Measurements on As2Te2Se (amorphous) find an optical gap of 0.83 eV (298 K, photon energy where absorption coefficient is about 8 cm-1, optical transmission). Within HSE06, As₂Te₂Se in No. 166 is found to have a calculated Eg of 0.82 eV.

Within HSE06, Mg2BN2F in R-3m is found to have a calculated Eg of 4.28 eV.

Li₄CaSeI₄ in No. 139 was studied in r²SCAN, where its calculated Eg equals 3.36 eV.

Experimentally, As2Te3 (amorphous) has an optical gap of 0.82 eV (298 K, Tauc extrapolation, optical absorption). arsenic telluride in No. 199 was studied in HSE06, where its calculated Eg equals 1.92 eV.